We ran r²SCAN on Pb3SnMgTe5 (R3m) and found that its calculated bandgap is 0.60 eV.
When cubic V₂CrFe (Fm-3m) (+3% [110]/[001] shear strain) is calculated with r²SCAN, the calculated bandgap is 0.00 eV.
When C8H6N2O2S4 (P-1) (at 0.5 GPa) is calculated with r2SCAN-L, the calculated bandgap is 1.27 eV.
When NiSi2P3 (Imm2) (+1.5% uniaxial strain along [001]) is calculated with vdW-DF-C09, the calculated bandgap is 0.00 eV.
We ran HSE on Pb2Mg6Se4Te3S (Fmm2) (-1% biaxial strain in the (001) plane) and found that its calculated bandgap is 1.90 eV.
We ran HSE on rhombohedral AmP (americium phosphide) (R-3m) (remark: not the ground state) and found that its calculated bandgap is 0.00 eV.
We ran HSE on tetragonal Rb₂NiF₅ (P4/mmm) (magnetic moments reversed on every other (100) plane) and found that its calculated bandgap is 2.78 eV.
When YSe2 (P42/mnm) is calculated with GGA-PBEsol, the calculated bandgap is 0.00 eV.